Calculated properties

Formula & Symmetry & System & Theory & Remark & Result \\
\hline
ordered Ge0.25Si0.75 & P-4m2 & -1.5% biaxial strain in the (001) plane & Tersoff (force field) & - & frequency of the lowest Γ-point optical mode (negative values denote imaginary frequencies) 210.9 1/cm \\
cubic CoO3Sr & - & spins alternating (111) planes & AM05 & doubtful & electronic density of states near the Fermi level (within about 0.4 eV) 0.979 states/eV per atom \\
CP2Ti4 & P-62m & - & SevenNet-l3i5 (machine-learned potential) & - & volume 13.7 A^3/atom \\
N3Sc2Y & P-3m1 & - & PBEsol & - & volume 12.2 A^3/atom \\